First-principles data

1. trigonal Zr4Nb2C3N3 (space group P-3m1), +2.4% [11-20] uniaxial strain: PBEsol lattice parameter a 3.222 angstrom, unit-cell edge length c 15.64 angstrom, density ρ 7.322 g/cm^3, avg. NN distance r_NN 2.252 angstrom, shortest center-to-vertex distance in the C coordination polyhedron 2.212 angstrom, longest C bond length in the first coordination shell 2.304 angstrom